Simulation summary

When VMn2B4 (Immm) (transition: Curie) is calculated with r2SCAN linear response, the Curie temperature TC in the mean-field approximation (linear-response method) is 1330 K, the paramagnetic Curie temperature θp from linear-response theory is 1330 K and the magnon bandwidth from linear-response theory is 504 meV.
When FeBe3 (Pm-3m) (transition: Curie) is calculated with r2SCAN linear response, the Curie temperature TC in the mean-field approximation (linear-response method) is 1222 K, the paramagnetic Curie temperature θp from linear-response theory is 1222 K, the magnon bandwidth from linear-response theory is 431 meV and the magnon stiffness (linear response) is 1009 meV Å².